DFT results

crystal & space group & case & theory & remark & result \\
\hline
Mg2Ga intermetallic & No. 155 & (10-10)-oriented surface, slab thickness = 9.2 Å & r²SCAN & - & density of states within about 0.2 eV of the Fermi energy 0.378 states/eV per atom \\
BaAg5Zn2 & Immm & (010) surface, 3.8 Å film & GGA-PBEsol & doubtful & density of states within about 0.2 eV of the Fermi energy 0.582 states/eV per atom \\
PdAu2Al6 intermetallic & No. 71 & (100)-oriented surface, slab thickness = 8.5 Å & GGA-PBEsol & - & density of states within about 0.2 eV of the Fermi energy 0.454 states/eV per atom \\
Ru4Pt intermetallic & No. 194 & (10-10)-oriented surface, slab thickness = 4.7 Å & HSE & - & density of states within about 0.2 eV of the Fermi energy 0.765 states/eV per atom \\
zirconium nickel antimonide (Zr2Ni2Sb) & No. 127 & (101)-oriented surface, slab thickness = 9.6 Å & GGA-PBEsol & - & density of states within about 0.2 eV of the Fermi energy 0.727 states/eV per atom \\
(110)-oriented In5As2Sb3 surface & No. 12 & slab thickness = 7.8 Å & r²SCAN & doubtful: the cells may differ in a second way, such as a distortion that only some of them made, so their differences needn't come from the stated change & density of states within about 0.2 eV of the Fermi energy 0.178 states/eV per atom \\
yttrium manganese boride (YMn2B2) & No. 139 & - & LDA & - & density of states within about 0.2 eV of the Fermi energy 0.730 states/eV per atom; spin polarization around the Fermi energy 34.51 %; maximum site-projected spin moment 0.835 μB \\
hafnium titanium telluride (Hf2TiTe6) & No. 12 & ultrathin sheet, 1L & r2SCAN+D3(BJ) & - & density of states within about 0.2 eV of the Fermi energy 0.290 states/eV per atom \\
Mg3RhAg2 intermetallic & No. 123 & - & HSE & - & density of states within about 0.2 eV of the Fermi energy 0.242 states/eV per atom \\
molybdenum nickel boride (MoNiB2) & - & thin (001)-oriented layer, ~13 Å thick, indexed on the ordered crystal's axes, outermost Ni replaced by Ir & HSE & - & density of states within about 0.2 eV of the Fermi energy 0.272 states/eV per atom \\
HfZrAg2 intermetallic & No. 99 & - & HSE & - & density of states within about 0.2 eV of the Fermi energy 0.456 states/eV per atom; Fermi velocity averaged over the Fermi surface 5.375 10⁵ m/s \\
CrPd4Au4 intermetallic & No. 139 & (110)-oriented surface, slab thickness = 11.9 Å & HSE & not the ground state & density of states within about 0.2 eV of the Fermi energy 0.244 states/eV per atom; spin polarization around the Fermi energy 0.75 %; maximum site-projected spin moment 3.644 μB \\